First-principles data

When Ni3ZrP2 [C2/m] is calculated with DFT-r2SCAN, the nearest-neighbour bond length d(Ni–P) is 2.14 Å, the nearest-neighbour bond length d(Zr–P) is 2.74 Å and the nearest-neighbour bond length d(Zr–Ni) is 2.75 Å. When ZrRh6Ge4 [P-6m2] is calculated with DFT-r2SCAN, the shear modulus μ is 76.9 GPa, the Young's modulus of elasticity is 206 GPa, the ν is 0.34, the mass density is 10 g cm⁻³, the bulk modulus is 210 GPa and the universal anisotropy index A^U is 0.21. We ran DFT-r2SCAN on Cu6KP2 [P4/mmm] and found that its unscreened free-carrier plasma energy ħω_p is 4.67 eV, its minimum unscreened plasma energy over polarizations is 1.32 eV, its lowest plasmon excitation energy is 13.61 eV, its solar energy absorption of an opaque layer is 49 %, its T_lum (film thickness 10 nm) is 38 % and its energy width ΔE of the hyperbolic window is 1.07 eV. We ran DFT-r2SCAN on CoZrGe [P4/nmm] and found that its absorptive part of the interband relative permittivity at 3 eV is 15 and its absorptive part of the interband relative permittivity at 5 eV is 11. When TiCu2Cs2Se4 [P4_2/mcm] is calculated with r2SCAN+rVV10, the Cs 5p orbital occupancy per atom is 6.0, the occupied Cs 5p band center relative to the valence band maximum is -8.73 eV, the Cu 3d orbital occupancy per atom is 9.7, the occupied Cu 3d band center relative to the valence band maximum is -1.82 eV, the Ti 3d orbital occupancy per atom is 2.8 and the occupied Ti 3d band center relative to the valence band maximum is -2.24 eV. When melanothallite (Cu2OCl2) is calculated with DFT-r2SCAN, the stiffness coefficient c44 is 10.3 GPa, the stiffness coefficient c55 is 8.7 GPa and the stiffness coefficient c66 is 46.2 GPa. We ran r2SCAN+rVV10 on BaLiP [P6_3/mmc] and found that its K/G is 1.35, its speed of longitudinal sound waves is 4.74 km/s, its sound velocity vT (shear mode) is 2.90 km/s, its mean sound velocity vm is 3.20 km/s, its TD is 324 K and its minimum phonon thermal conductivity is 0.68 W m-1 K-1. We ran r2SCAN shifted to the HSE06 gap on MgBiBaF7 [P2_1/c] and found that its direct absorption onset at α = 1 μm⁻¹ is 6.94 eV, its computed absorption threshold measured from the band-gap energy is 0.07 eV, its direct absorption onset at α = 10 μm⁻¹ is 7.03 eV, its direct absorption coefficient at 589 nm is 0.00 per μm and its ideal PCE at 0.5 μm absorber thickness (direct transitions only) is 0.0 %.